First-principles data

* MoBr₂(CO)₄ → MoBr(CO)₄ + Br (gas phase): r2SCAN-D4//ωB97X-D3(BJ) (remark: not checked against measurements) bond dissociation energy at 0 K 2.50 eV
* the gas-phase dissociation SiHCl2 → SiHCl + Cl: CCSD(T)//ωB97X-D3(BJ) (remark: not checked against measurements) bond dissociation energy at 0 K 3.29 eV
* gas-phase dissociation SnMe3(SiCl3) → SnMe3 + SiCl3: ωB97M-V//ωB97X-D3(BJ) (remark: not checked against measurements) bond dissociation energy at 0 K 3.05 eV
* the gas-phase dissociation MoCp(CO)2(NO) → Mo(CO)2(NO) + Cp: PBE0-D3(BJ)//ωB97X-D3(BJ) (remark: not checked against measurements; the double hybrid and the other functionals disagree) bond dissociation energy at 0 K 4.94 eV
* gas-phase dissociation iPr → C3H6 + H, parent molecule: isopropyl radical: ωB97M-V//ωB97X-D3(BJ) (remark: not checked against measurements) bond dissociation energy at 0 K 1.54 eV
* the gas-phase dissociation AlH2(NMe3) → AlH2 + NMe3: ωB97M-V//ωB97X-D3(BJ) (remark: not checked against measurements) bond dissociation energy at 0 K 1.14 eV
* gas-phase dissociation HfCl(NMe2) → Hf(NMe2) + Cl: r2SCAN-D4//ωB97X-D3(BJ) (remark: not checked against measurements; the spin-orbit correction may lower a closed shell slightly too much) bond dissociation energy at 0 K 5.34 eV
* gas-phase dissociation Ru(chd)(CO) → Ru(CO) + chd, chd: 1,3-cyclohexadiene: r2SCAN-D4//ωB97X-D3(BJ) (remark: not checked against measurements) bond dissociation energy at 0 K 2.72 eV
* the gas-phase dissociation ZnCl(NH2) → ZnCl + NH2: ωB97M-V//ωB97X-D3(BJ) (remark: not checked against measurements) bond dissociation energy at 0 K 3.51 eV
* BHI₂ → BI₂ + H (gas phase): PBE0-D3(BJ)//ωB97X-D3(BJ) (remark: not checked against measurements) bond dissociation energy at 0 K 4.14 eV
* gas-phase dissociation SnCl3(OMe) → SnCl3 + OCH3: B2GP-PLYP-D3(BJ)//ωB97X-D3(BJ) (remark: not checked against measurements) bond dissociation energy at 0 K 3.07 eV
* Si₂H₆ → SiH₃ + SiH₃ (gas phase): PBE0-D3(BJ)//ωB97X-D3(BJ) (remark: not checked against measurements) bond dissociation energy at 0 K 3.16 eV
* reaction Ir(CO)(g) → Ir(g) + CO(g): B2GP-PLYP-D3(BJ)//ωB97X-D3(BJ) (remark: not checked against measurements) bond dissociation energy at 0 K 2.92 eV
* the gas-phase dissociation InMe2(NH3) → InMe(NH3) + CH3: PBE0-D3(BJ)//ωB97X-D3(BJ) (remark: not checked against measurements) bond dissociation energy at 0 K 1.27 eV
* gas-phase dissociation OiPr → iPr + O, parent molecule: isopropoxyl radical: CCSD(T)//ωB97X-D3(BJ) (remark: not checked against measurements) bond dissociation energy at 0 K 3.86 eV
* WOBr₂ → WBr₂ + O (gas phase): ωB97M-V//ωB97X-D3(BJ) (remark: not checked against measurements; a ground state's spin is unsure) bond dissociation energy at 0 K 7.57 eV